DFT results

Formula  Symmetry  Theory  Remark  Formation energy referenced to the Pm-3m phases of AuCu3 and AuAg3 [meV atom⁻¹]
AuCuAg2  P4/mmm  AM05  doubtful: it includes the strain energy of another functional's geometry  53.34